Simulation summary

Calculations on a 7-layer stack of BN in Ab Bc Ca Ab Bc Ca Ab stacking (sites lettered from the bottom, anions in capitals) with r2SCAN+rVV10 (remark: not checked against measurements) yield a layer 4 character of the conduction-band minimum (bottom layer = 1) of 10 %, a layer 5 character of the conduction-band minimum (bottom layer = 1) of 24 %, a layer 6 character of the conduction-band minimum (bottom layer = 1) of 37 % and a layer 7 character of the conduction-band minimum (bottom layer = 1) of 26 %.